Computed values

We ran r²SCAN+D3(BJ) on Va_O⁰ in tetragonal BiNbO₄ (I4₁/a) (24-atom supercell, elemental reference states) and found that its formation energy is 5.19 eV. When Liᵢ⁰ in CuPt-ordered GaP₀.₅As₀.₅ (R3m) (28-atom supercell, elemental reference states) is calculated with PBEsol+D3(BJ), the formation energy is 0.29 eV. When a neutral Zn vacancy in TaRhCoZn (F-43m) (32-atom cell, from the pure elements) is calculated with r2SCAN meta-GGA, the formation energy is 2.49 eV. When a neutral Cd-on-Te antisite (site 3 of 3) in Pb2Cd6Se5Te3 (P1) (32-atom cell, from the pure elements) is calculated with PET-OMat-S (machine-learned potential), the formation energy is 2.23 eV. When a neutral Li vacancy in LiSc2NbN4 (Fmm2) (32-atom cell, from the pure elements) is calculated with HSE06 hybrid DFT (remark: doubtful: it includes the strain energy of another functional's geometry), the formation energy is 4.02 eV. We ran r²SCAN+D3(BJ) on a neutral S vacancy (site 4 of 4) in TaNb2MoS8 (P-6m2) (48-atom cell, from the pure elements) (remark: doubtful) and found that its formation energy is 3.03 eV. When a neutral Au-on-Cu antisite in LaAuCu4 (F-43m) (24-atom cell, from the pure elements) is calculated with DFT-LDA (remark: doubtful: it includes the strain energy of another functional's geometry), the formation energy is -0.77 eV. When Va_Sr⁰ in rhombohedral SrHfP₂ (R3m) (28-atom supercell, elemental reference states) is calculated with DFT (PBEsol), the formation energy is 3.51 eV.